Computed values

| Formula | Symmetry | System | Theory | Calculated smallest direct gap [eV] |
|---|---|---|---|---|
| Sc5Al2N7 | C2/m, monoclinic | -1% (001) biaxial strain | revPBE | 1.297 |
| Cs2In2Br3F3 | R3m, rhombohedral | +3.6% (0001) biaxial strain | PBE0 | 4.593 |